CH₃CH₂CH₂CH₃ adsorbed on the W (110) facet | rev-vdW-DF2 (remark: this method missed its lab check) | adsorption energy (negative values indicate binding): -0.48 eV | reaction energy of formation from gaseous CH₄ and gaseous H₂: 1.47 eV
a-Al₂O₃ with an OH site density of 7.2 sites/nm², MoCl5 adsorbed on a full inhibitor layer of benzenethiol (bound by PhSH + OH* → C6H5S* + H2O; 2.7 per nm²), less one molecule per cell,, simulation cell cross-section 1.11 nm² | transition-state theory on HSE06-D3(BJ)//r2SCAN+rVV10 (remark: not checked against measurements; one patch of a glass that a learned potential made; the slab has a lower form; with estimated vibrations) | Ea(molecular desorption, 400 °C) in the Arrhenius rate law: 1.76 eV | log10 of the molecular desorption rate constant in s⁻¹ at 250 °C: 2.5 | log10 of the molecular desorption rate constant in s⁻¹ at 400 °C: 6.3 | log10 of the molecular desorption rate constant in s⁻¹ at 550 °C: 8.7
free pair of neutral scandium and rhenium atoms, lowest unrestricted SCF solution located | scalar-relativistic r2SCAN | twice the total spin projection (2S_z) at 0.3 Å: 2 | twice the total spin projection (2S_z) at 0.35 Å: 0.00 | twice the total spin projection (2S_z) at 0.4 Å: 0.00 | twice the total spin projection (2S_z) at 0.45 Å: 0.00 | twice the total spin projection (2S_z) at 0.5 Å: 0.00 | twice the total spin projection (2S_z) at 0.6 Å: 0.00
WCl₅ on (1×1)-H/Ru(0001), H at fcc sites, non-dissociative adsorption, θ = 0.99 nm⁻² | r2SCAN+rVV10 | Bader charge on the adsorbate (net, positive for electron loss): -0.18 e | work function change upon adsorption: 0.37 eV | absolute value of the Hirshfeld magnetic moment on the adsorbate: 1.15 Bohr magnetons
N-doped amorphous In-Zn-O (one N_O, In:Zn = 1:3), charge state -1, nitride ion, bond lengths N–Zn 1.98 Å and N–In 2.09, 2.11 and 2.28 Å | r²SCAN (remark: a learned potential made the glass) | wavenumber of the highest harmonic normal mode of the defect in a frozen host: 619 1/cm | QTAIM charge of that N atom: -1.49 e
PdAl (space group P2₁3), Al_Pd antisite paired with an Pd interstitial, lowest-energy structure identified | RPBE + dilute-defect thermodynamics with r2SCAN vibrations (remark: not checked against measurements) | log10 of the equilibrium defect site fraction (per lattice site) at 400 °C, on-stoichiometry: -21.9 | log10 of the equilibrium defect concentration per lattice site at 400 °C with 0.2 at.% excess Al: -18.3 | log10 of the equilibrium defect concentration per lattice site at 400 °C with 0.2 at.% excess Pd: -25.5
OSG (SiCOH) with one methyl group per three Si atoms (modeled as Si₃₀C₁₀O₅₅H₃₀), reaction Si-O + H2 → Si-H + H-O of one molecule with one Si-O bond, via the lowest-energy TS located among the bonds studied | rev-vdW-DF2 on r2SCAN+rVV10 geometries (remark: barely checked against measurements; the glass is a bond-switching model; probably about 0.2 eV too low, to judge by coupled cluster on molecules) | activation barrier ΔE‡ referenced to the molecule's most stable precursor state at the bond: 2.19 eV
aqueous conversion of [Ta(C10H12N2O8)(OH)(H2O)] (square antiprismatic, singlet, ligand bound by 2 amine N and 4 carboxyl O) to [Ta(C10H12N2O8)(OH)] (pentagonal bipyramidal, singlet, ligand bound by 2 amine N and 4 carboxyl O), balanced by liquid water; ligand, in any protonation state: ethylenediaminetetraacetate | ωB97M-V/SMD//B3LYP-D4 with 12 explicit outer waters and a learned potential's vibrations (remark: not checked against measurements; unsure by about 10 kJ/mol) | standard-state Gibbs free energy change (25 °C): 43.0 kJ mol⁻¹
Si(001)-2×1 with adsorbed H on all spectator sites, band of the Ge-N stretch of NH2 bonded to Ge (mixed with the wag of NH2 bonded to Ge; the lower in wavenumber of 2 such; one mode per cell) at the reacting site after the step NH3(g) → NH2* + H* (at the two atoms of one dimer (bare Ge and bare Ge)), supercell cross-section 2.4 nm² | GGA-PBEsol (remark: not checked against measurements; the product may have lower forms; rough, from few k-points) | infrared band strength per cell, summed over the two in-plane axes: 54 km/mol
free pair of neutral palladium and indium atoms, ΔE = E_pair − ΣE_atom, lowest electronic state identified | scalar-relativistic ωB97M-V (remark: not checked against measurements) | V(r = 0.35 Å): 8713.0 eV | V(r = 0.4 Å): 5997.0 eV | V(r = 0.45 Å): 4323.5 eV | V(r = 0.5 Å): 3213.6 eV | V(r = 0.6 Å): 1834.4 eV | V(r = 0.7 Å): 1048.0 eV
La₃Ni₂B₂N₃ (space group I4/mmm), r2SCAN-relaxed structure | r²SCAN | (ρ₀λ)_a, constant mean free path: 11.5 ×10⁻¹⁶ Ω m² | resistivity–mean free path product for transport along c, constant-λ approximation: 35.5 ×10⁻¹⁶ Ω m² | ρλ product (constant mean free path, from the direction-averaged conductivity): 14.8 ×10⁻¹⁶ Ω m²
a Ge dangling bond (backed by two Ge and one O) near the interface of GeO2 on Ge(001), 0.9 Å into the Ge from interface 1, total charge +1, reaction: Ge-H + H on an anion → bare Ge + H2 | r2SCAN + harmonic transition-state theory (remark: one path at one site in one model; only H's modes are counted; no tunnelling; not checked against measurements) | reverse H/D kinetic isotope effect at 125 °C: 1.7 | reverse H/D kinetic isotope effect at 400 °C: 1.7